Computed values

Calculations on hexagonal TiAu5 [P-62m, #189] with r2SCAN yield a crystallographic density Dx of 16.67 g/cm³, an average nearest-neighbor distance of 2.815 Å, a lattice constant a of 4.952 Å, a c-axis lattice parameter of 4.844 Å and a mean distance d_avg of the 12 nearest atoms from the Ti site of 2.881 Å.

Calculations on rhombohedral KLi2AsBr6 [R-3, #148] with PET-OMat-S (machine-learned potential) yield a C44 of 3.88 GPa, a Poisson's ratio νH in the Hill approximation of 0.275, a vL (polycrystal) of 2.561 km/s, an isotropic aggregate VS of 1.428 km/s and a Debye temperature from elastic wave velocities of 149.0 K.